[r²SCAN] NiSi2 (Fm-3m), hydrogen at an interstitial site, most stable site, H next to 8 Si and 6 Ni: QTAIM atomic charge q(H) = -0.45 e, Bader atomic volume of hydrogen = 4.7 Å^3
[r²SCAN] single H atom trapped in an O vacancy in amorphous InGaZnO4, cooled at 270 K/ps, charge 0, with H bonded to Ga at 1.66 Å, In at 2.06 Å, and 2.54 Å from the nearest O (remark: a learned potential made the glass): net charge on H by Bader partitioning = -0.39 e
[r²SCAN] MoSi2 (I4/mmm), interstitial hydrogen (H_i) diffusion, at the highest saddle for diffusion in three dimensions, H next to 2 Si: QTAIM atomic charge q(H) = -0.74 e, Bader atomic volume of hydrogen = 4.4 Å^3
[r²SCAN] H at an O vacancy site in amorphous In Ti oxide with In and Ti in the atomic ratio 5:1, charge 0, with H bonded to In at 1.92 Å, In at 2.07 Å, In at 2.18 Å, and 2.53 Å from the nearest O (remark: a learned potential made the glass): net charge on H by Bader partitioning = -0.48 e
[r²SCAN] Ti5Si3 (P63/mcm), interstitial hydrogen (H_i) diffusion, at the highest saddle for diffusion in three dimensions, H next to 2 Si and 4 Ti: QTAIM atomic charge q(H) = -0.75 e, Bader atomic volume of hydrogen = 4.9 Å^3
[r²SCAN] interstitial H in amorphous In-W-Zn-O with an In:W:Zn atomic ratio of 3:1:2, charge 0, with H bonded to Zn at 1.81 Å, In at 2.29 Å, and 2.32 Å from the nearest O (remark: a learned potential made the glass): net charge on H by Bader partitioning = -0.13 e
[r²SCAN] additional H atom in a-Ta75Si25, in one cell, at the most stable site, with nearby atoms Ta 1.96, Ta 1.97, Ta 1.98, Ta 2.09 Å away (remark: a learned potential made the glass): atoms-in-molecules (AIM) net charge on the H atom = -0.67 e, estimated partial volume per H atom = 1.6 Å^3, maximum host-atom displacement d_max (found for tantalum) = 0.06 Å
[r²SCAN] H at an O vacancy site in amorphous Sn Zn oxide with Sn and Zn in the atomic ratio 1:1, charge 0, with H bonded to Sn at 1.74 Å, and 2.89 Å from the nearest O (remark: a learned potential made the glass): net charge on H by Bader partitioning = -0.38 e
[r²SCAN] one H atom captured in an O vacancy in a-InAlZnO_x (In:Al:Zn = 3:1:2), charge 0, with H bonded to Zn at 1.71 Å, In at 2.07 Å, In at 2.40 Å, and 2.54 Å from the nearest O (remark: a learned potential made the glass): net charge on H by Bader partitioning = -0.50 e